DFT results

Ti4AlSiN2 (space group P-6m2), neutral vacant aluminum site, 32-atom simulation cell by r2SCAN → density of states within about 0.4 eV of the Fermi level 0.530 states/eV per atom